DFT results

[BLYP] C5Si2TiW2 (P3m1): electronic DOS in a window of about ±0.4 eV centered on the Fermi energy = 0.446 states/eV per atom
[PBEsol] RhSn2 (Fm-3m), Bi_Sn defect, 1-in-16 replacement: electronic DOS in a window of about ±0.4 eV centered on the Fermi energy = 0.380 states/eV per atom
[r²SCAN+rVV10] La4Ni3Sb8 (P-4m2), neutral Ni vacancy (site 2 of 3), 30-atom cell (remark: doubtful): electronic DOS in a window of about ±0.4 eV centered on the Fermi energy = 0.562 states/eV per atom
[r2SCAN] Co6HfSi6 (P6/mmm), Fe_Co defect, doped with 16.7% iron: electronic DOS in a window of about ±0.4 eV centered on the Fermi energy = 0.542 states/eV per atom, spin polarisation of the electronic states near the Fermi level = -11.73 %, net spin magnetization integrated over the cell = 2.08 μ_B, highest spin moment of any atom = 1.586 μ_B
[r²SCAN+D3(BJ)] Hf4S3Se3Te2 (P3m1): electronic DOS in a window of about ±0.4 eV centered on the Fermi energy = 0.185 states/eV per atom
[r2SCAN] MgCo6GaC2 (Fm-3m): electronic DOS in a window of about ±0.4 eV centered on the Fermi energy = 0.621 states/eV per atom, spin polarisation of the electronic states near the Fermi level = -16.62 %, highest spin moment of any atom = 1.033 μ_B
[r²SCAN+SOC] Mg4Pt5Al (P4/mmm), In substituting for Al, 1 in 4: electronic DOS in a window of about ±0.4 eV centered on the Fermi energy = 0.241 states/eV per atom
[HSE06] HfN3Zr2 (P-6m2), neutral N_i defect, 48-atom host supercell: electronic DOS in a window of about ±0.4 eV centered on the Fermi energy = 0.193 states/eV per atom
[PBEsol] Al5W (P6322): electronic DOS in a window of about ±0.4 eV centered on the Fermi energy = 0.176 states/eV per atom
[r²SCAN+SOC] HfNb2Se6, 2D sheet: electronic DOS in a window of about ±0.4 eV centered on the Fermi energy = 0.498 states/eV per atom
[optB88-vdW] B6TaTi2 (P-31m), neutral V_Ta defect, 54-atom host supercell: electronic DOS in a window of about ±0.4 eV centered on the Fermi energy = 0.176 states/eV per atom
[HSE06] La2MgPd2 (P4/mbm): electronic DOS in a window of about ±0.4 eV centered on the Fermi energy = 0.572 states/eV per atom